DFT results

At the BEEF-vdW level, Na substituting for Cr in rock-salt CrN (Fm-3m) (1 in 16) (remark: not the ground state; doubtful) shows a total magnetization of the cell of 35.3 μ_B.